Computed values

r2SCAN+rVV10 run on CdGeTeO6 in P312 finished: volume = 11.8 Å³/atom
r2SCAN+rVV10 run on Ac2SeTe in R-3m finished: volume = 34.1 Å³/atom